According to HSE06, Fe on Al's site in α-Al2O3 (R-3c) (in its lowest form at each charge) (remark: the supercell may bias an open shell's anisotropy; not checked against measurements) has a formation energy shift per percent of tensile biaxial (001) strain, q = +1, at EF = EV of 72 meV/%, a rate of change of the formation energy with uniaxial-stress tensile strain along [100], q = +1, Fermi energy at the valence band edge, lowest value over orientations of 17 meV/% and a max. dE_f/dε over orientations (uniaxial stress ∥ [100], tensile ε > 0, q = +1, EF = E_VBM) of 37 meV/%.
At the DLPNO-CCSD(T)/CBS//B3LYP-D4 plus ωB97M-V/SMD solvation level, the aqueous reaction HF + SiCl3(OH) → HCl + SiFCl2(OH) (undissociated molecules at 1 mol/L in pure water, no explicit solvent) (remark: checked against only a few measurements; the continuum hydrates HF too weakly) shows a ΔG at 25 °C of -43.5 kJ mol⁻¹.